DFT results

Formula & Symmetry & System & Method & Remark & Result & observed \\
\hline
Ho$_{3}$ScO$_{6}$ & No. 206 & - & HSE06 hybrid DFT & - & volume 14 Å³/atom & - \\
ZnGa$_{2}$SnP$_{4}$ (102) & No. 121 & - & r2SCAN meta-GGA & - & E$_{vac}$ − E$_{VBM}$ 5.4 eV & - \\
LiBiTe$_{2}$ & No. 166 & - & r2SCAN+rVV10 & - & ρ$_{calc}$ 6.68 g cm⁻³; energy above the convex hull of competing phases 6 meV per atom; cohesion energy 2.90 eV/atom & - \\
Pr$_{2}$C$_{2}$I & No. 15 & - & HSE06 hybrid DFT & 4f levels left out & calculated energy band gap 0.0 eV & - \\
PrNi$_{5}$ & No. 191 & - & r2SCAN meta-GGA & - & ρ$_{calc}$ 8.67 g cm⁻³; energy above the convex hull of competing phases -35 meV per atom; D(E$_{F}$) 0.72 per eV per atom & density = 8.55 g/cm³ (CaCu5 type, X-ray density from lattice constants) \\
Ca$_{5}$Ge$_{2}$As$_{6}$ & No. 55 & - & r2SCAN meta-GGA & - & magnetic moment per atom 0.0 Bohr magnetons per atom & - \\
Ga16Mo7O42(SO6) & Fmmm & (111) surface & r2SCAN meta-GGA & - & γ$_{surf}$ 0.6 J m-2 & - \\
La$_{2}$CuInS$_{5}$ & No. 62 & - & HSE06 hybrid DFT & - & calculated energy band gap 1.8 eV & - \\
Ta3MnFe8 & R3m & - & r2SCAN meta-GGA & - & ΔH$_{f}$ -0.1 eV/atom & - \\
Tb2CBr2 & R-3m & - & r2SCAN+D4 & - & ΔH$_{f}$ -1.6 eV/atom & - \\
Ag$_{4}$Sn$_{3}$Se$_{8}$ (01-12) & No. 166 & - & r2SCAN+rVV10 & - & γ$_{surf}$ 0.4 J m-2 & - \\
MgSe$_{2}$O$_{5}$ & No. 60 & - & r2SCAN meta-GGA & - & calculated min. direct gap 3.51 eV & - \\